DFT results

r2SCAN gives the Au-Ag-In-Sn compound AuAgIn3Sn (Pmm2, no. 25) (pressurized to 3 GPa) a V/N of 23 Å^3/atom.

HSE06 predicts that SbInO3 (Pnma, no. 62) has a V/N of 13 Å^3/atom.

PBEsol predicts that NaCl-type MgSe (uniaxial [001] strain of +1.2%) has a V/N of 20 Å^3/atom.

r2SCAN gives the strontium gold antimonide SrAu4Sb (F-43m, no. 216) a V/N of 22 Å^3/atom.

HISS predicts that the barium copper gold oxide Ba2CuAuO4 (P4/mmm, no. 123) has a V/N of 17 Å^3/atom.

Stillinger-Weber (force field) gives the mercury zinc sulfide HgZn3S4 (Cm, no. 8) (pressurized to 1 GPa) a V/N of 21 Å^3/atom.

PET-OMat-S (machine-learned potential) gives Al2Ga3P3Sb2 (Imm2, no. 44) ((001)-plane biaxial strain: -3%) a V/N of 23 Å^3/atom.

PET-OMat-S (machine-learned potential) gives the calcium bismuth bromide Ca2BiBr (R-3m, no. 166) (uniaxial [0001] strain of +2%) a V/N of 34 Å^3/atom.